r²SCAN+rVV10 predicts that a polar o-phase (Pca21) ZrO2 (111) film with 5 layers of metal ions and vacuum on both sides (P ∥ c, 4 HF(ads) per face, 46 Å² cell) (remark: not checked against measurements; includes the effect of the field from its faces' net charge) has an excess energy per surface area (mean of both faces, relative to the crystal and free HF at 0 K) of -0.826 J/m², an energy relative to the bulk monoclinic (P21/c) phase and free HF at 0 K of -201.1 meV per cation and an energy change from the bare film (per HF taken up, negative if favorable) of -1.724 eV.
one-shot HSE06 on r²SCAN+rVV10 orbitals and geometries gives a free-standing (001) film of 6 cation layers cut from polar orthorhombic (Pca21) HfO2 (polar axis c, with 3 H2O taken up on each face per 26 Å² cell, faces named by its polarization as cut) (remark: not checked against measurements; the film left that phase as it relaxed, and what it became depends on the search) an excess energy per surface area (mean of both faces, relative to the crystal and free H2O at 0 K) of -0.254 J/m² and an energy relative to the bulk monoclinic (P21/c) phase and free H2O at 0 K of 2.7 meV per cation.
one-shot HSE06 on r²SCAN+rVV10 orbitals and geometries predicts that a polar o-phase (Pca21) Hf0.5Zr0.5O2 (111) film with 5 layers of metal ions and vacuum on both sides (clean slab, biaxial strain of -1.5%, polar axis along c, alternating Hf/Zr layers) (remark: not checked against measurements; includes the effect of the field from its faces' net charge) has an excess energy per surface area (mean of both faces, relative to the equally strained crystal) of 1.230 J/m² and an energy relative to the bulk monoclinic (P21/c) phase without strain of 423.2 meV per cation.